First-principles data

Sc₄ZrRh₅(110) surface [P4/mmm, tetragonal], d_slab = 4.5 Å; optB88-vdW (remark: doubtful); density of states within about 0.2 eV of the Fermi level 0.665 states/eV per atom
NaLi3Mn2Br4Cl4 [Pm]; DFT (LDA); net moment 0.71 μB per atom
CaCuAs(112̄0) surface [P6̄m2, hexagonal], d_slab = 10.2 Å; DFT (LDA) (remark: doubtful: it includes the strain energy of another functional's geometry); surface energy 1.20 J/m²
Zr5ZnSb3 [P63/mcm], neutral Zr vacancy (8-fold site), 36-atom cell; DFT (r2SCAN); mean outward shift of the defect site's first shell of neighbours -0.041 Å; largest shift of a host atom 0.067 Å
Ca2Sb2O7 [Fd-3m], Bi substituting for Sb, 1 in 8; DFT (r2SCAN) (remark: doubtful); substitution energy 2.80 eV
SrPdF₆ [R3̄, rhombohedral]; DD-r²SCANH; calculated widest gap near the Fermi level 7.622 eV; calculated gap between filled and empty levels 7.622 eV
MgCdZn2Te4 [R3m]; BEEF-vdW; calculated smallest direct gap 0.935 eV
Zr₂Ti₂C₃(001) surface [C2/m, monoclinic], d_slab = 5.3 Å; DFT (PBEsol); work function 3.45 eV
Ga2Al2B2AsP5 [C2]; DFT (r2SCAN); volume 17.6 Å³ per atom
In3GaAs3Sb [Pm], Zn substituting for In (next to 2 As and 2 Sb), 1 in 12; r²SCAN+rVV10+SOC (remark: doubtful: it includes the strain energy of another functional's geometry); substitution energy 0.32 eV
ordered Mg₀.₂₅Zn₀.₇₅Se₀.₇₅Te₀.₂₅ [R3m, rhombohedral]; r²SCAN+D3(BJ)-ATM+SOC; hole mass (harmonic mean over directions) 0.275 m_e
red lead (Pb₃O₄) [Pbam, orthorhombic], In_Pb (site 1 of 2), sublattice concentration 1/12; DFT (r2SCAN); calculated widest gap near the Fermi level 1.145 eV; calculated gap between filled and empty levels 0.000 eV [measured: undoped Pb3O4 (red lead, P42/mbc): band gap 2.14 eV]
SrLaTi₂O₆ [I4̄2m, tetragonal], neutral Va_O (4-fold site), 40-atom simulation cell, with respect to the elemental phases; DFT (r2SCAN); defect formation energy 6.46 eV
MnAg₃S₄(100) surface [I4̄2m, tetragonal], d_slab = 8.4 Å; HSE12s (remark: doubtful: this k-mesh is coarse for a metal); work function 6.01 eV
Pd₄Cu₅ [Immm, orthorhombic]; r²SCAN+D3(BJ); density of states within about 0.4 eV of the Fermi level 0.531 states/eV per atom
NaLiMnI₄ [I4̄, tetragonal]; PBE0-1/3; elastic constant C44 3.94 GPa; largest spin moment on one atom 4.684 μB; Poisson's ratio (Hill average) 0.332; longitudinal speed of sound in a polycrystal 1.729 km/s; transverse speed of sound in a polycrystal 0.868 km/s; elastic Debye temperature 83.18 K